Simulation summary

SrYCuSe₂S in No. 63; r²SCAN; r²SCAN energy gap without spin-orbit interaction: 1.36 eV
Cu₂Cr₃TaS₈ in No. 53; r2SCAN shifted to the HSE06 gap; refractive index along the a axis at 589 nm: 3.81; refractive index nb at 589 nm: 3.85; real part of the refractive index for E ∥ c at 589 nm: 3.60
C16H12CoN6S2 in C2/c; r2SCAN+rVV10; magnetisation μ0M: 0.085 T
ZrNiAs in No. 187; r²SCAN; real part of the dielectric function at 633 nm: 6.9; imaginary part of the dielectric constant at a wavelength of 633 nm: 16
Pd₂Au₂In in No. 12; r²SCAN; real part of the dielectric function at 633 nm: -6.3; imaginary part of the dielectric constant at a wavelength of 633 nm: 12
Cu₂ZrSeS₂ in No. 12; r²SCAN; ⟨q_Bader⟩(Cu): 0.43 e; ⟨q_Bader⟩(Zr): 2.02 e; ⟨q_Bader⟩(Se): -0.98 e; ⟨q_Bader⟩(S): -0.95 e
Ti₂Pt₂InSb in No. 122; r2SCAN shifted to the HSE06 gap; computed absorption onset energy minus bandgap: 0.29 eV; E_onset (direct absorption, α = 10/μm): 1.89 eV; 589 nm absorption coefficient due to k-conserving transitions: 50 per μm; ideal solar cell efficiency η (thickness L = 0.5 μm, direct absorption): 24.1 %
Zr₂PtZn₁₆ in No. 160; r²SCAN; volume: 14.7 Å³/atom
TaWSi4 in C2/m; r²SCAN; volume: 13.9 Å³/atom
Ti₆MnGe₂ in No. 189; r²SCAN; magnitude of CQ(Ge): 31.0 MHz; highest-frequency Ge NQR line: 5.16 MHz
ScRhSn in No. 194; r²SCAN; Rh–Sn nearest-neighbor distance: 2.65 Å; NN Sc–Sc separation: 3.03 Å
Ti6Rh5Pd in Immm; r²SCAN; Ti–Rh nearest-neighbor distance: 2.67 Å; Ti–Pd nearest-neighbor distance: 2.73 Å